{"formula": "InGaZnO4 in the amorphous phase", "case": "O atom (bonded to 2 In and 1 Ga; 2.93 Å from the defect) at an O vacancy holding one H (charge -1; as H on metal; the missing O was bonded to 3 In and 1 Zn; nearest metals Zn at 1.6 Å, In at 2.0 Å, In at 2.3 Å, In at 2.5 Å and Ga at 3.6 Å)", "xc": "HSE06 on r²SCAN geometries", "remark": "such values missed their lab check; a learned potential made the glass; metals trap two of the electrons, and in HSE06 such forms are almost never as stable as charge +1", "¹⁷O quadrupolar coupling constant C_Q [MHz]": 4.64}